r²SCAN predicts that the Sc-Au-Zn-Ga compound Sc2Au4ZnGa [P4/mmm, tetragonal] has an electronic density of states near the Fermi level (within about 0.2 eV) of 0.454 states/eV per atom.
GGA-PBEsol predicts that Ba2HfZrO6 [Fm-3m] (-2% biaxial strain in the (001) plane) has an atomic volume of 14 Å^3/atom.
PBEsol+D3(BJ) predicts that C5 N4 [R3c, rhombohedral] has a wavenumber of the lowest-lying optical phonon at the Brillouin zone centre (negative if imaginary) of 62.30 1/cm.
optPBE-vdW gives manganese aluminum [Pm-3m, cubic] (+1.6% biaxial strain in the (110) plane) an electronic density of states near the Fermi level (within about 0.2 eV) of 1.061 states/eV per atom, a mean magnitude of the group velocity on the Fermi surface of 2.508 10⁵ m/s, an electron spin polarization in an energy window around EF of -80.53 %, a maximum site-projected spin moment of 1.861 μB, a strain-induced change in total energy of 4.201 meV per atom and an average in-plane normal stress (+ tensile, − compressive) of 3.002 GPa. Experimentally, unstrained MnAl (τ, P4/mmm) has an ordered moment of 1.94 μB (for Mn).
GGA-PBEsol gives the Pd-Cu-Al compound PdCuAl2 [P4/mmm, tetragonal] an elastic stiffness coefficient c13 of 140.1 GPa, an elastic stiffness coefficient c33 of 188.0 GPa, an elastic stiffness coefficient c44 of 101.4 GPa, an isotropically averaged Drude plasma energy of 7.235 eV, an unscreened plasma energy in the basal plane of 7.298 eV and a ħω_p,c of 7.106 eV.
rVV10 predicts that WOCl4 [I4] (+1% biaxial strain in the (001) plane) (remark: without LO-TO splitting) has a top zone-centre optical mode of 765 1/cm.
LC-ωPBE gives Ba1 O6 Pd1 Sr1 Zr1 [F-43m, cubic] a K0 of 189 GPa.
AM05 gives the Cu-Zn compound Cu2Zn3 [P-3m1, trigonal] an atomic volume of 14 Å^3/atom.
B1WC gives cubic calcium metasilicate perovskite (+4.5% biaxial strain in the (110) plane) a wavenumber of the lowest-lying optical phonon at the Brillouin zone centre (negative if imaginary) of 139.0 1/cm.
rMS-RPBEl gives the Ru-Cu-Al compound Ru2CuAl3 [P4/mmm, tetragonal] an electronic density of states near the Fermi level (within about 0.2 eV) of 0.330 states/eV per atom.
rVV10 predicts that Br5 Ga1 H2 [P1, triclinic] has a K0 of 9 GPa.
GGA-PBEsol gives As2 Bi1 Ga4 P1 [I-4, tetragonal] a theoretical band gap of 0.0 eV.
GGA-PBEsol predicts that Fe1 Lu1 N1 O1 [P4/mmm, tetragonal] has an elastic stiffness coefficient c12 of 106.4 GPa, an elastic stiffness coefficient c13 of 91.83 GPa, an elastic stiffness coefficient c33 of 461.7 GPa, an elastic stiffness coefficient c44 of 96.99 GPa, a maximum site-projected spin moment of 3.307 μB and a ν_VRH of 0.247.
r²SCAN gives dizirconium carbide [R-3m, rhombohedral] an electronic density of states near the Fermi level (within about 0.2 eV) of 0.557 states/eV per atom, a mean magnitude of the group velocity on the Fermi surface of 3.910 10⁵ m/s, an isotropically averaged Drude plasma energy of 3.923 eV, an unscreened plasma energy in the basal plane of 4.319 eV, a ħω_p,c of 2.975 eV and a ρ0λ averaged over transport directions of 14.95 10⁻¹⁶ Ω m².
LDA predicts that Al2 Ga2 N1 P2 Sb1 [Pmm2, orthorhombic] has an electronic density of states near the Fermi level (within about 0.2 eV) of 0.089 states/eV per atom.
SOGGA11 predicts that Al7 As1 In1 N5 P2 [Pm, monoclinic] has an atomic volume of 14 Å^3/atom.
r²SCAN gives magnesium telluride [P42/mnm, tetragonal] (remark: without LO-TO splitting) a top zone-centre optical mode of 278 1/cm.
PET-OMat-S (machine-learned potential) predicts that the calcium zirconium niobium boride CaZrNb2B8 [Immm, orthorhombic] has an E_form of -0.7 eV atom⁻¹.
HSE gives the sodium copper oxide NaCu3O2 [P-3m1, trigonal] a theoretical band gap of 2.4 eV.
GGA-PBEsol predicts that Co4N [Pm-3m] (+0.8% biaxial strain in the (001) plane) has a wavenumber of the lowest-lying optical phonon at the Brillouin zone centre (negative if imaginary) of 99.87 1/cm.
GGA-PBEsol gives rock-salt HfC [Fm-3m] (+1.5% uniaxial strain along [110], other dimensions held) an intrinsic resistivity at 300 K of 14 μΩ·cm. Measurements on unstrained HfC (rock salt, Fm-3m) find a resistivity of 45 μΩ cm.
RPA@r2SCAN gives the rubidium cadmium phosphide RbCdP [P-6m2, hexagonal] an E_form of -0.4 eV atom⁻¹.
GGA-PBEsol gives Ba1 F1 Mg1 O4 P1 [C2/c, monoclinic] a GH of 28.42 GPa, a Young's modulus (Voigt–Reuss–Hill average) of 76.98 GPa, a ν_VRH of 0.354, a longitudinal sound speed in the polycrystalline material of 5.395 km s⁻¹ and a polycrystalline transverse sound velocity of 2.564 km s⁻¹.
GGA-PBEsol predicts that Be1 Ca3 N2 O1 [P4/mmm, tetragonal] has a theoretical band gap of 1.3 eV.